{"formula": "GeHfO3", "sg": "R3m", "xc": "r²SCAN", "heat of formation [eV/atom]": -2.6}
{"formula": "cubic Fr2KYI6", "sg": "Fm-3m", "xc": "LDA+SOC", "heat of formation [eV/atom]": -1.8}
{"formula": "rhombohedral Hf2CdC", "sg": "R3m", "xc": "HSE", "heat of formation [eV/atom]": -0.6}
{"formula": "cubic Pd2AlSn3", "sg": "Pn-3m", "xc": "MS2", "remark": "doubtful: it includes the strain energy of another functional's geometry", "heat of formation [eV/atom]": -0.5}